Task: estimate the OFR2 result for orthorhombic CoPt2Ni (Pmm2) (remark: doubtful: it includes the strain energy of another functional's geometry).
Answer: enthalpy of formation -0.04 eV atom⁻¹

Task: estimate the HISS result for a sheet of monoclinic CrPS3Te (C2/m) (1 layer).
Answer: net spin moment 0.50 μ_B/atom

Q: What does r2SCAN meta-GGA give for monoclinic LaRh (P2_1/m)?
A: The density of electronic states g(E) within roughly 0.4 eV on either side of the Fermi level is 0.460 states/eV per atom, the VRH shear modulus G is 19.12 GPa, the aggregate Young's modulus Y (VRH) is 53.10 GPa, the Poisson's ratio (Voigt–Reuss–Hill average) is 0.389, the polycrystalline longitudinal sound velocity is 3.513 km/s and the polycrystalline shear wave velocity is 1.500 km/s.

Task: estimate the DFT (PBEsol) result for the orthorhombic Ir2Rh(001) surface (Immm) (8.1 Å film).
Answer: workfunction 4.98 eV

Task: estimate the rev-vdW-DF2 result for a Si_Ge center (4-fold site) in orthorhombic La2Rh4ZnGe3 (C222) (1 in 9) (remark: doubtful: it includes the strain energy of another functional's geometry).
Answer: substitution energy E_sub -0.34 eV

Task: estimate the DFT-LDA result for a neutral V_In center in orthorhombic Sc2InN3 (Pmmm) (24-atom cell, from the pure elements) (remark: doubtful: it includes the strain energy of another functional's geometry).
Answer: ΔEf 5.13 eV

Q: What does r2SCAN meta-GGA give for the (010) surface of Fe5Zn (Cmmm) (5.9 Å film)?
A: The computed band gap is 0.00 eV.

Q: What does BEEF-vdW give for monoclinic BeZnS2 (Cm)?
A: The harmonic average of the effective mass of holes over crystal directions is 0.515 m_e.

Task: estimate the optB88-vdW result for a neutral In vacancy in SrCa2In2Ge (Cmcm) (36-atom cell).
Answer: density of electronic states g(E) within roughly 0.4 eV on either side of the Fermi level 0.548 states/eV per atom

Task: estimate the optB88-vdW result for a Ge_B center (next to 4 As) in rhombohedral B4PAs2Sb (R3m) (1 in 16) (remark: doubtful: it includes the strain energy of another functional's geometry).
Answer: substitution energy E_sub 2.17 eV

Task: estimate the r2SCAN meta-GGA result for tetragonal NaLiMnI4 (I-4).
Answer: B0 7 GPa

Q: What does HSE06 hybrid DFT give for a neutral V_Nb center (next to 7 Mn, 6 Nb and 1 Ru) in orthorhombic Nb6Mn5Ru (Immm) (24-atom cell)?
A: The density of electronic states g(E) within roughly 0.4 eV on either side of the Fermi level is 0.316 states/eV per atom.